2H-CuGaO2, -1% biaxial strain parallel to (0001) / PET-MAD-S 1.6 (machine-learned potential) / strain energy per atom 2.109 meV/atom / average in-plane stress (tensile positive) -3.160 GPa
SnGe5N8 (R-3m), -1.6% biaxial strain in the (11-20) plane / PBEsol / strain energy per atom 8.975 meV/atom / average in-plane stress (tensile positive) -8.452 GPa